transition-state theory on optB88-vdW//r2SCAN+rVV10 run on a-SiO₂ (4.1 OH/nm²), reaction O-H* + Ru(EtCp)2 → O-Ru(EtCp)* + EtCpH (Ru(EtCp)2 = bis(ethylcyclopentadienyl)ruthenium) at a full inhibitor layer of bis(dimethylamino)dimethylsilane (bound by SiMe2(NMe2)2 + H* → SiC4H12N* + C2H7N; 2.1 per nm²), less one molecule per cell,, 1.45 nm² cell, gas at 10 Pa (remark: not checked against measurements; one patch of a glass that a learned potential made; the reference layer relaxed to a lower form; the slab has a lower form; with estimated vibrations) finished: base-10 logarithm of the product desorption rate constant in s⁻¹ at 250 °C = 6.0, log10 of the reaction probability at 250 °C = -16.9
r2SCAN+rVV10 run on bare amorphous HfO2, reaction [C6H5N]H* + Hf(NMe2)4 → [C6H5N]Hf(NMe2)3* + HNMe2 (Hf(NMe2)4 = tetrakis(dimethylamido)hafnium) at a full inhibitor layer of aniline (bound by aniline → C6H6N* + H*; 1.7 per nm²), 1.19 nm² cell (remark: one patch of a glass that a learned potential made) finished: shorter reacting H–N bond distance at the saddle point = 1.28 angstrom, longer of the two reacting H-N distances at the TS = 1.37 angstrom, shorter reacting Hf–N bond distance at the saddle point = 2.28 angstrom, longer of the two reacting Hf-N distances at the TS = 2.38 angstrom
r2SCAN+rVV10 run on a-MoO₃ with 4.1 OH/nm² (Mo native oxide model), reaction MoCp2H2 → MoH(C5H5)2* + H* (MoCp2H2 = bis(cyclopentadienyl)dihydridomolybdenum), 1.46 nm² cell (remark: one patch of a glass that a learned potential made) finished: ZPE correction to the transition-state energy, relative to the separated reactants = 0.06 eV
transition-state theory on optB88-vdW//r2SCAN+rVV10 run on OH-terminated wurtzite ZnO(0001) with a bridging hydroxyl density of 5.6 nm⁻², reaction [C6H6N]* + Hf(NMe2)4 → NMe2* + [C6H6N]Hf(NMe2)3 (Hf(NMe2)4 = tetrakis(dimethylamido)hafnium) at a full inhibitor layer of aniline (bound by aniline + OH* → C6H6N* + H2O; 4.9 per nm²), less one molecule per cell,, 1.44 nm² cell, gas at 10 Pa (remark: not checked against measurements; a higher saddle may lie on the way; a surface atom is drawn up, over an unknown barrier; in the adsorbed product the ligand only bridges to the surface; no saddle was found; other bonds change too; the polar slab has an unscreened field; the products lie above the transition state; with estimated vibrations) finished: lg(r_net / s⁻¹) per site, competing pathways excluded, T = 150 °C = -32.1, lg(r_net / s⁻¹) per site, competing pathways excluded, T = 250 °C = -25.5, lg(r_net / s⁻¹) per site, competing pathways excluded, T = 350 °C = -21.0
transition-state theory on optB88-vdW//r2SCAN+rVV10 run on clean (0001) facet of Ru, reaction HfCp(NMe2)3 → C11H22HfN3* + H* (by C-H scission; HfCp(NMe2)3 = (cyclopentadienyl)tris(dimethylamido)hafnium) at a full inhibitor layer of octylphosphonic acid (bound by OctPO3H2 → PC8H18O3* + ½ H2; 5.7 per nm²), 1.57 nm² cell, gas at 10 Pa (remark: not checked against measurements; a structure isn't fully relaxed; a surface atom is drawn up, over an unknown barrier; from a constrained structure, not a true saddle; the final products' energy is unknown; with estimated vibrations) finished: lg(r_net / s⁻¹) per site, competing pathways excluded, T = 150 °C = -101.5, lg(r_net / s⁻¹) per site, competing pathways excluded, T = 250 °C = -83.4, lg(r_net / s⁻¹) per site, competing pathways excluded, T = 350 °C = -71.1
optB88-vdW//r2SCAN+rVV10 run on bare TiN(100), reaction [C7H8N]* + MoCl5 → Cl* + [C7H8N]MoCl4 at a full inhibitor layer of p-toluidine (bound by toluidine → C7H8N* + ½ H2; 5.6 per nm²), 1.78 nm² cell (remark: not checked against measurements; from a constrained structure, not a true saddle; the adsorbed precursor is ionized, so this holds only at about one per cell) finished: transition-state energy relative to the adsorbed state = 8.16 eV
optB88-vdW//r2SCAN+rVV10 run on bare W(110), reaction C3H9Si* → CH3* + C2H6Si* at a full inhibitor layer of chlorotrimethylsilane (bound by SiMe3Cl → SiC3H9* + Cl*; 2.0 per nm²), 1.48 nm² cell (remark: r2SCAN+rVV10 missed its lab check on layers' densities and losses; the products may lie far above their lowest places) finished: heat of reaction at the DFT energy level (ΔE), to adsorbed products = 0.51 eV
transition-state theory on rev-vdW-DF2//r2SCAN+rVV10 run on Mo(110), with half a layer of O in threefold hollows (2×1), reaction Ru(EtCp)2 → C14H17Ru* + H* (by C-H scission, on the surface's metal atoms; Ru(EtCp)2 = bis(ethylcyclopentadienyl)ruthenium) at a full inhibitor layer of butanethiol (bound by BuSH → C4H9S* + ½ H2; 5.0 per nm²), less one molecule per cell,, 1.82 nm² cell, gas at 10 Pa (remark: not checked against measurements; an unconfirmed saddle; assumes that the H is carried off; the reference layer relaxed to a lower form; with estimated vibrations) finished: lg(r_net / s⁻¹) per site, competing pathways excluded, T = 150 °C = -20.9, lg(r_net / s⁻¹) per site, competing pathways excluded, T = 250 °C = -17.1, lg(r_net / s⁻¹) per site, competing pathways excluded, T = 350 °C = -14.4
rev-vdW-DF2//r2SCAN+rVV10 run on OH-terminated wz-CoO(0001), 5.7 bridge-bonded OH per nm², a model for cobalt's native oxide, reaction O-H* + Ru(tmm)(CO)3 → O-Ru(CO)3(tmm·H)* (Ru(tmm)(CO)3 = tricarbonyl(trimethylenemethane)ruthenium) at a full inhibitor layer of butylphosphonic acid (bound by BuPO3H2 → PC4H10O3* + H*; 2.8 per nm²), 1.40 nm² cell (remark: not checked against measurements; a product has no bond to the surface, and might desorb; a surface atom is drawn up, over an unknown barrier; other bonds change too; this method nearly closes the oxide's gap) finished: reaction energy to the adsorbed products, relative to the separated reactants = -0.36 eV
HSE06-D3(BJ)//r2SCAN+rVV10 run on amorphous TiO₂ surface with an OH density of 4.1 nm⁻² and chemisorbed O-MoO₂(acac)* formed when MoO₂(acac)2 reacts at O-H* and releases Hacac, reaction MoO2(acac)* + H2 → MoHO2* + Hacac, 1.46 nm² cell (remark: not checked against measurements; one patch of a glass that a learned potential made; the precursor's own reaction is doubtful) finished: reaction energy to the adsorbed products, relative to the separated reactants = 0.46 eV, ΔEr for non-interacting reactants going to non-interacting products = 1.88 eV, E_des of the gaseous product = 1.41 eV
transition-state theory on r2SCAN+rVV10 run on clean (111) facet of Cu, reaction C8H20NSi* + H2O → SiMe2(nBu)(NMe2) + OH* at a full inhibitor layer of butyl(dimethylamino)dimethylsilane (bound by SiMe2(nBu)(NMe2) → SiC8H20N* + ½ H2; 1.3 per nm²), 1.48 nm² cell, gas at 10 Pa (remark: this method missed its lab check on layers' densities and losses) finished: base-10 logarithm of the product desorption rate constant in s⁻¹ at 250 °C = 7.6, log10 of the reaction probability at 250 °C = -10.3
optB88-vdW//r2SCAN+rVV10 run on a-Si₂N₂O surface with 1.7 NH₂ nm⁻², 3.4 OH nm⁻² and 3.4 NH nm⁻², reaction O-H* + Mo(PhEt)2 → O-Mo(PhEt)(PhEt·H)* (Mo(PhEt)2 = bis(ethylbenzene)molybdenum), 1.18 nm² cell (remark: r2SCAN+rVV10 missed its lab check on barriers; a higher saddle may lie on the way; a lower path may exist; an unconfirmed saddle; its edge-sharing tetrahedra may be unusually reactive; one patch of a glass that a learned potential made; the slab has a lower form) finished: transition-state energy relative to the adsorbed state = 1.33 eV, saddle-point energy relative to the isolated reactants = 0.19 eV
transition-state theory on r2SCAN+rVV10 run on bare C54-TiSi2(001), reaction Hf(NMe2)4 → Hf(NMe2)3* + NMe2* (Hf(NMe2)4 = tetrakis(dimethylamido)hafnium) at a full inhibitor layer of ethanol (bound by EtOH → C2H5O* + H*; 5.1 per nm²), 1.57 nm² cell, gas at 10 Pa (remark: not checked against measurements; from a constrained structure, not a true saddle; the final products' energy is unknown; the inhibitors move aside, over an unknown barrier; the slab has a lower form; with estimated vibrations) finished: lg(r_net / s⁻¹) per site, competing pathways excluded, T = 150 °C = -31.4, lg(r_net / s⁻¹) per site, competing pathways excluded, T = 250 °C = -26.8, lg(r_net / s⁻¹) per site, competing pathways excluded, T = 350 °C = -23.6
transition-state theory on optB88-vdW//r2SCAN+rVV10 run on model Ru native oxide: disordered RuO₂ overlayer on Ru(0001), 3.8 OH per nm², reaction O-H* + Ru(tmm)(CO)3 → O-Ru(CO)3(tmm·H)* (Ru(tmm)(CO)3 = tricarbonyl(trimethylenemethane)ruthenium) at a full inhibitor layer of pyridine (bound by pyridine → pyridine*; 1.9 per nm²), less one molecule per cell,, 1.57 nm² cell, gas at 10 Pa (remark: not checked against measurements; from a constrained structure, not a true saddle; its electronic state is in doubt; one patch of a glass that a learned potential made; other bonds change too; the product can fall back, so it assumes a further step that takes 1 s; the true top may be higher; with estimated vibrations) finished: lg(r_net / s⁻¹) per site, competing pathways excluded, T = 150 °C = 0.0, lg(r_net / s⁻¹) per site, competing pathways excluded, T = 250 °C = -2.4, lg(r_net / s⁻¹) per site, competing pathways excluded, T = 350 °C = -4.3
transition-state theory on rev-vdW-DF2//r2SCAN+rVV10 run on Ge(100)-(2×1):H with one H per dimer atom, reaction MoO2Cl2 → MoO2Cl* + Cl*, 1.28 nm² cell, gas at 10 Pa (remark: this method missed its lab check on sticking probabilities; a lower path may exist; the product can fall back, so it assumes a further step that takes 1 s; with estimated vibrations) finished: lg(r_net / s⁻¹) per site, competing pathways excluded, T = 150 °C = -15.6, lg(r_net / s⁻¹) per site, competing pathways excluded, T = 250 °C = -15.1, lg(r_net / s⁻¹) per site, competing pathways excluded, T = 350 °C = -14.9, lg(r_net / s⁻¹) per site, competing pathways excluded, T = 450 °C = -14.6
transition-state theory on r2SCAN+rVV10 run on bare WC(0001), ending in W, tetrakis(ethylmethylamido)hafnium adsorbed, 0.88 nm² cell, gas at 10 Pa (remark: not checked against measurements; a lower, reacted state exists; crowded by its periodic images) finished: log10 of the equilibrium fractional coverage by the intact molecule at 250 °C, ignoring reactions = 0.0